DFT results

crystal	space group	system	method	remark	result
HfTiRu2O8	P2/m	-	PBEsol	-	volume 10.9 Å³ per atom
ordered KCl0.5Br0.5	R-3m	under uniaxial strain of +1.5% in the [11-20] direction	vdW-DF-cx	without LO-TO splitting	highest zone-center phonon 149 cm⁻¹
anatase-type ZrO2	-	biaxial ε_∥ = -2%, (110) plane	PBEsol	doubtful	hole mass (harmonic mean over directions) 1.700 m_e
Y2InN3	P-3m1	-	LDA	-	elastic constant C33 324.7 GPa; elastic constant C44 85.92 GPa; Poisson's ratio (Hill average) 0.265; longitudinal speed of sound in a polycrystal 6.776 km/s; transverse speed of sound in a polycrystal 3.829 km/s; elastic Debye temperature 534.3 K